Computed values

RPA, on RPBE's structures gives the (0001) surface of Sc2N [R-3m] an adsorption energy of CO in the RPA of -2.37 eV. r2SCAN gives La<sub>3</sub>As<sub>2</sub>Se [Immm] (remark: 99% if the elements aren't told apart) a share of the equilibrium shape on its main form of face of 65 %. r2SCAN predicts that a (012) slab of La<sub>3</sub>Ge<sub>5</sub> (lanthanum germanide) [Fdd2] has a surface energy of 0.85 J/m². HSE06 predicts that ZnInAlO<sub>4</sub> (zinc indium aluminum oxide) [R3m] has a theoretical least direct gap of 3.66 eV. r2SCAN predicts that the La-Pd-Au compound LaPd<sub>2</sub>Au<sub>4</sub> [I4/mmm] has a density of 14.10 g/cm³, an energy above competing phases of 33 meV/atom, a cohesive energy of 4.25 eV/atom and a states at Fermi level of 0.36 per eV per atom. r2SCAN gives interstitial Cu in Zr6N [P-31m] a binding energy of one added Cu atom of -1.35 eV, a volume that one added Cu atom takes up of 16.2 Å³ and a change of the cell's net moment with one Cu atom added of 0.00 μB. r2SCAN predicts that the Ba-Mg-Cu compound Ba<sub>2</sub>MgCu<sub>2</sub> [Immm] has a density of 4.77 g/cm³, a cohesive energy of 2.69 eV/atom and a states at Fermi level of 0.51 per eV per atom. HSEsol gives calcium indium oxide (CaIn<sub>2</sub>O<sub>4</sub>) [Pnma] a net moment of 0.00 μB per atom. a search for surface states (r²SCAN) predicts that tetragonal zircon BiVO4 [I41/amd] has a theoretical reach of empty surface states into the gap of 0.13 eV, a theoretical reach of filled surface states into the gap of 0.00 eV and a theoretical part of the gap that surface states fill of 0.13 eV. r2SCAN gives a (100) slab of Zn<sub>2</sub>SiS<sub>4</sub> [I-42m] a surface energy of 0.45 J/m². r2SCAN gives Zn<sub>3</sub>N<sub>4</sub>Se [Pmn2<sub>1</sub>] a net moment of 0.00 μB per atom. HSE06 gives Sr3GaAlP4 [C2] a theoretical band gap of 1.92 eV.